First-principles data

crystal	space group	system	functional	remark	result
Ti₃Ta₂NbRu₆	I4mm	neutral titanium antisite on the ruthenium site (TiRu) (site 2 of 3), 24-atom cell	r2SCAN-L	-	density of states N(E) averaged over approximately EF ± 0.4 eV 0.703 states/eV per atom
Heusler FeCo₂Ge	Fm-3m	gallium replacing cobalt (GaCo), 1 in 16	r2SCAN+rVV10	-	density of states N(E) averaged over approximately EF ± 0.4 eV 0.414 states/eV per atom; spin polarization near EF -32.85 %; total magnetic moment per cell 47.82 Bohr magnetons; largest local spin magnetic moment μ_spin 3.184 Bohr magnetons
Ti4NbNi3Ge4	Pm	Pd substituting for Ni (3-fold site), 1 in 6	WC	-	density of states N(E) averaged over approximately EF ± 0.4 eV 0.709 states/eV per atom
Ni₃AgCu₄	Pmm2	-	HSE03	-	density of states N(E) averaged over approximately EF ± 0.4 eV 0.298 states/eV per atom; spin polarization near EF -17.20 %; largest local spin magnetic moment μ_spin 0.987 Bohr magnetons
Hf2GaN	R3m	neutral Ga-on-Hf antisite (site 1 of 2), 28-atom cell	r2SCAN+SOC	-	density of states N(E) averaged over approximately EF ± 0.4 eV 0.326 states/eV per atom
Mg₃Pd₁₂Ga	P4/mmm	-	r2SCAN meta-GGA	-	density of states N(E) averaged over approximately EF ± 0.4 eV 0.785 states/eV per atom
Sc₅Sn₃	P6₃/mcm	gallium replacing tin (GaSn), 1 in 12	r2SCAN meta-GGA	-	density of states N(E) averaged over approximately EF ± 0.4 eV 0.652 states/eV per atom
RuIr₃	Pm-3m	cobalt replacing iridium (CoIr), 1 in 24	r2SCAN+rVV10	-	density of states N(E) averaged over approximately EF ± 0.4 eV 0.860 states/eV per atom; spin polarization near EF -1.62 %; total magnetic moment per cell 2.357 Bohr magnetons; largest local spin magnetic moment μ_spin 1.931 Bohr magnetons
ZrVN2	I41/amd	-	r2SCAN meta-GGA	not the ground state	density of states N(E) averaged over approximately EF ± 0.4 eV 0.531 states/eV per atom; spin polarization near EF 58.31 %; largest local spin magnetic moment μ_spin 1.790 Bohr magnetons
Pt₂Bi₃Te	P-3	lead replacing platinum (PbPt) (next to 6 Bi), 1 in 12	rev-vdW-DF2	-	density of states N(E) averaged over approximately EF ± 0.4 eV 0.462 states/eV per atom
CaRh₆As₄	P-6m2	phosphorus replacing arsenic (PAs) (9-fold site), 1 in 12	HSE06 hybrid DFT	-	density of states N(E) averaged over approximately EF ± 0.4 eV 0.343 states/eV per atom
La₃AgN	Cmcm	-	vdW-DF2	-	density of states N(E) averaged over approximately EF ± 0.4 eV 0.958 states/eV per atom
Pt2Ni3CuAl6	Amm2	Au substituting for Pt (next to 8 Al, 1 Cu, 1 Ni and 4 Pt), 1 in 4	HSE06 hybrid DFT	-	density of states N(E) averaged over approximately EF ± 0.4 eV 0.229 states/eV per atom
ScNi2Ga	Fm-3m	neutral Sc vacancy, 32-atom cell	HSE06 hybrid DFT	-	density of states N(E) averaged over approximately EF ± 0.4 eV 0.512 states/eV per atom
Ge₄Bi₃InTe₁₀	Pm	neutral bismuth vacancy (VBi) (site 3 of 3), 36-atom cell	r2SCAN+rVV10	-	density of states N(E) averaged over approximately EF ± 0.4 eV 0.315 states/eV per atom
Ir	-	-	DFT (PBEsol)	-	density of states N(E) averaged over approximately EF ± 0.4 eV 0.926 states/eV per atom
Ti₃VC₃	Cmcm	neutral titanium self-interstitial (Tiᵢ), 28-atom cell	HISS	-	density of states N(E) averaged over approximately EF ± 0.4 eV 0.289 states/eV per atom
Zr₄S₅SeTe₂	Pm	arsenic replacing sulfur (AsS) (site 5 of 5), 1 in 15	r2SCAN-L	-	density of states N(E) averaged over approximately EF ± 0.4 eV 0.165 states/eV per atom
W₄CoCuAl₁₀	P4/mmm	molybdenum replacing tungsten (MoW) (next to 8 Al and 4 Co), 12.5% Mo	r2SCAN meta-GGA	-	density of states N(E) averaged over approximately EF ± 0.4 eV 0.244 states/eV per atom; spin polarization near EF -45.16 %; total magnetic moment per cell 3.969 Bohr magnetons; largest local spin magnetic moment μ_spin 1.764 Bohr magnetons
MgCo2P2	I4/mmm	Sr substituting for Mg, 1 in 5	r2SCAN meta-GGA	-	density of states N(E) averaged over approximately EF ± 0.4 eV 0.387 states/eV per atom; spin polarization near EF 22.19 %; total magnetic moment per cell 6.05 Bohr magnetons; largest local spin magnetic moment μ_spin 0.668 Bohr magnetons
Fe₃O₄	I4₁/amd	lithium replacing iron (LiFe) (4-fold site), 1 in 12	r2SCAN meta-GGA	-	density of states N(E) averaged over approximately EF ± 0.4 eV 0.404 states/eV per atom; spin polarization near EF -99.58 %; total magnetic moment per cell 53 Bohr magnetons; largest local spin magnetic moment μ_spin 4.016 Bohr magnetons
CaPdGa11	P-1	neutral Ga vacancy (12-fold site), 26-atom cell	r2SCAN meta-GGA	-	density of states N(E) averaged over approximately EF ± 0.4 eV 0.334 states/eV per atom
cabriite (Pd₂CuSn)	-	-	SCAN+rVV10	-	density of states N(E) averaged over approximately EF ± 0.4 eV 0.444 states/eV per atom
CoPtO4	I41md	-	HSE06 hybrid DFT	-	density of states N(E) averaged over approximately EF ± 0.4 eV 0.131 states/eV per atom; spin polarization near EF -94.69 %; largest local spin magnetic moment μ_spin 0.325 Bohr magnetons